DFT results

HSE06 run on tetragonal zirconium silicate (space group I4₁/amd, tetragonal), N_O defect, spin-polarized, total moment 1 μB at charge state +4 and 2 μB at charge state +3 (remark: it has rearranged away from the named sites; the same atoms are lower as another defect; one charge is never the lowest (negative U)) finished: offset ΔQ of the potential energy curve minima for charge states +4 and +3 = 9.58 amu^½ Å, maximum displacement of any atom between the q = +4 and q = +3 geometries = 1.22 Å